Calculated properties

We ran Ziman's formula (on r2SCAN's electron-phonon coupling, with PBEsol's spin-orbit correction) on monoclinic AuI2 (space group C2/m, #12) and found that its phonon-limited TCR at 300 K (r2SCAN, including any SOC correction) is 0.339 % per K.

When rhombohedral Hf4TiN5 (space group R-3m, #166) is calculated with Ziman's formula (on r2SCAN's electron-phonon coupling, with PBEsol's spin-orbit correction), the phonon-limited TCR at 300 K (r2SCAN, including any SOC correction) is 0.405 % per K.

We ran Ziman's formula (on r2SCAN's electron-phonon coupling, with PBEsol's spin-orbit correction) on Nb3Te (space group Pm-3n) and found that its phonon-limited TCR at 300 K (r2SCAN, including any SOC correction) is 0.366 % per K.

When cubic ThRu3C (space group Pm-3m, #221) is calculated with Ziman's formula (on r2SCAN's electron-phonon coupling, with PBEsol's spin-orbit correction), the phonon-limited TCR at 300 K (r2SCAN, including any SOC correction) is 0.368 % per K.

When cubic Hf4N (space group Pm-3m, #221) is calculated with Ziman's formula (on r2SCAN's electron-phonon coupling, with PBEsol's spin-orbit correction), the phonon-limited TCR at 300 K (r2SCAN, including any SOC correction) is 0.358 % per K.

When rocksalt HfC is calculated with Ziman's formula (on r2SCAN's electron-phonon coupling, with PBEsol's spin-orbit correction), the phonon-limited TCR at 300 K (r2SCAN, including any SOC correction) is 0.508 % per K.

When tetragonal Ti2TaSi2 (space group P4/mbm, #127) is calculated with Ziman's formula (on r2SCAN's electron-phonon coupling, with PBEsol's spin-orbit correction), the phonon-limited TCR at 300 K (r2SCAN, including any SOC correction) is 0.411 % per K.

When rhombohedral Th2AsTe (space group R-3m, #166) (spin-orbit: if heavy) is calculated with Ziman's formula (on r2SCAN's electron-phonon coupling, with PBEsol's spin-orbit correction), the phonon-limited TCR at 300 K (r2SCAN, including any SOC correction) is 0.342 % per K.

We ran Ziman's formula (on r2SCAN's electron-phonon coupling, with PBEsol's spin-orbit correction) on tetragonal Ta5Ge3 (space group I4/mcm, #140) and found that its phonon-limited TCR at 300 K (r2SCAN, including any SOC correction) is 0.356 % per K.

We ran Ziman's formula (on r2SCAN's electron-phonon coupling, with PBEsol's spin-orbit correction) on Ba2Au3Zn (space group Imm2) (spin-orbit: if heavy) and found that its phonon-limited TCR at 300 K (r2SCAN, including any SOC correction) is 0.341 % per K.

We ran Ziman's formula (on r2SCAN's electron-phonon coupling, with PBEsol's spin-orbit correction) on monoclinic Sc5Te8 (space group C2/m, #12) and found that its phonon-limited TCR at 300 K (r2SCAN, including any SOC correction) is 0.360 % per K.

We ran Ziman's formula (on r2SCAN's electron-phonon coupling, with PBEsol's spin-orbit correction) on tetragonal BaPb6Sn2 (space group P4/mmm, #123) and found that its phonon-limited TCR at 300 K (r2SCAN, including any SOC correction) is 0.336 % per K.

When hexagonal Zr2GeTe (space group P63/mmc, #194) (spin-orbit: if heavy) is calculated with Ziman's formula (on r2SCAN's electron-phonon coupling, with PBEsol's spin-orbit correction), the phonon-limited TCR at 300 K (r2SCAN, including any SOC correction) is 0.365 % per K.

We ran Ziman's formula (on r2SCAN's electron-phonon coupling, with PBEsol's spin-orbit correction) on Y5TeS5 (space group C2/m) and found that its phonon-limited TCR at 300 K (r2SCAN, including any SOC correction) is 0.360 % per K.

We ran Ziman's formula (on r2SCAN's electron-phonon coupling, with PBEsol's spin-orbit correction) on tetragonal Ta2CrB2 (space group P4/mbm, #127) and found that its phonon-limited TCR at 300 K (r2SCAN, including any SOC correction) is 0.433 % per K.

We ran Ziman's formula (on r2SCAN's electron-phonon coupling, with PBEsol's spin-orbit correction) on tetragonal In4SbSe3 (space group I4/mmm, #139) and found that its phonon-limited TCR at 300 K (r2SCAN, including any SOC correction) is 0.343 % per K.

When monoclinic HfZrC (space group C2/m, #12) is calculated with Ziman's formula (on r2SCAN's electron-phonon coupling, with PBEsol's spin-orbit correction), the phonon-limited TCR at 300 K (r2SCAN, including any SOC correction) is 0.400 % per K.

When cubic Nb5W3 (space group Im-3m, #229) (spin-orbit: if heavy) is calculated with Ziman's formula (on r2SCAN's electron-phonon coupling, with PBEsol's spin-orbit correction), the phonon-limited TCR at 300 K (r2SCAN, including any SOC correction) is 0.367 % per K.

When Hf2ReAg (space group P4/mmm) is calculated with Ziman's formula (on r2SCAN's electron-phonon coupling, with PBEsol's spin-orbit correction), the phonon-limited TCR at 300 K (r2SCAN, including any SOC correction) is 0.348 % per K.

When tetragonal Hf4MoIr3 (space group I4/mmm, #139) is calculated with Ziman's formula (on r2SCAN's electron-phonon coupling, with PBEsol's spin-orbit correction), the phonon-limited TCR at 300 K (r2SCAN, including any SOC correction) is 0.348 % per K.

We ran Ziman's formula (on r2SCAN's electron-phonon coupling, with PBEsol's spin-orbit correction) on orthorhombic Sc2SnSb (space group Cmcm, #63) and found that its phonon-limited TCR at 300 K (r2SCAN, including any SOC correction) is 0.359 % per K.

We ran Ziman's formula (on r2SCAN's electron-phonon coupling, with PBEsol's spin-orbit correction) on ZrSb (space group P213) and found that its phonon-limited TCR at 300 K (r2SCAN, including any SOC correction) is 0.360 % per K.

We ran Ziman's formula (on r2SCAN's electron-phonon coupling, with PBEsol's spin-orbit correction) on Hf4C3O (space group Cmmm) and found that its phonon-limited TCR at 300 K (r2SCAN, including any SOC correction) is 0.455 % per K.

When tetragonal HfNi2Al5 (space group I4/mmm, #139) is calculated with Ziman's formula (on r2SCAN's electron-phonon coupling, with PBEsol's spin-orbit correction), the phonon-limited TCR at 300 K (r2SCAN, including any SOC correction) is 0.386 % per K.

We ran Ziman's formula (on r2SCAN's electron-phonon coupling, with PBEsol's spin-orbit correction) on HfSiAs (space group P4/nmm) and found that its phonon-limited TCR at 300 K (r2SCAN, including any SOC correction) is 0.376 % per K.

When Sc5GeTe5 (space group C2/m) is calculated with Ziman's formula (on r2SCAN's electron-phonon coupling, with PBEsol's spin-orbit correction), the phonon-limited TCR at 300 K (r2SCAN, including any SOC correction) is 0.366 % per K.

We ran Ziman's formula (on r2SCAN's electron-phonon coupling, with PBEsol's spin-orbit correction) on AuCu3-type YPt3 and found that its phonon-limited TCR at 300 K (r2SCAN, including any SOC correction) is 0.347 % per K.

When orthorhombic ZrPdSb (space group Pnma, #62) is calculated with Ziman's formula (on r2SCAN's electron-phonon coupling, with PBEsol's spin-orbit correction), the phonon-limited TCR at 300 K (r2SCAN, including any SOC correction) is 0.347 % per K.

When W2CoB2 (space group Immm) is calculated with Ziman's formula (on r2SCAN's electron-phonon coupling, with PBEsol's spin-orbit correction), the phonon-limited TCR at 300 K (r2SCAN, including any SOC correction) is 0.426 % per K.

We ran Ziman's formula (on r2SCAN's electron-phonon coupling, with PBEsol's spin-orbit correction) on Y4HfN4 (space group I4/m) and found that its phonon-limited TCR at 300 K (r2SCAN, including any SOC correction) is 0.431 % per K.

We ran Ziman's formula (on r2SCAN's electron-phonon coupling, with PBEsol's spin-orbit correction) on Hf4NbN4 (space group I4/m) and found that its phonon-limited TCR at 300 K (r2SCAN, including any SOC correction) is 0.423 % per K.

When SbAs (space group R3m) is calculated with Ziman's formula (on r2SCAN's electron-phonon coupling, with PBEsol's spin-orbit correction), the phonon-limited TCR at 300 K (r2SCAN, including any SOC correction) is 0.349 % per K.